Calculated properties

PBEsol run on Ag2Cu2Al7In [Fmm2] finished: volume = 17.5 Å³/atom